* layered hexagonal (held flat) AlN with Mg on 8.33% of the cation sites and V on 4.17% of the cation sites, stress-free, one quasi-random Al42Mg4V2N48 cell: r2SCAN+rVV10 mean net Bader charge of Al 2.53 e, mean net Bader charge of Mg 1.71 e, mean net Bader charge of V 2.02 e, mean net Bader charge of N -2.44 e
* NaCl-type AlN with 8.33% Li and 16.7% Ti substitution on the cation sublattice, cell and ions relaxed to zero stress, single Al$_{36}$Ti$_8$Li$_4$N$_{48}$ SQS cell: r2SCAN+rVV10 mean net Bader charge of Al 2.54 e, mean net Bader charge of Li 0.88 e, mean net Bader charge of Ti 2.09 e, mean net Bader charge of N -2.33 e
* Al-doped polar orthorhombic HfO$_2$ (Pca2₁) with Al on 12.5% of cation sites and charge-compensating vacancies on 3.12% of O sites, lattice-matched to the polar phase's (001) plane under 0% biaxial strain, own minimum-energy orientation, cation disorder from a single Hf$_{28}$Al$_4$O$_{62}$ SQS: r2SCAN+rVV10 mean net Bader charge of Al 2.59 e, mean net Bader charge of Hf 2.72 e, mean net Bader charge of O -1.40 e
* polar orthorhombic (Pca21) ZrO2 with Al on 12.5% of the cation sites and compensating vacancies on 3.12% of the O sites, with the dopants filling adjacent cation planes in turn, normal to the polar phase's c axis, stress-free, Zr28Al4O62 cell: r2SCAN+rVV10 (remark: the polar phase is strongly distorted) mean net Bader charge of Al 2.58 e, mean net Bader charge of Zr 2.69 e, mean net Bader charge of O -1.38 e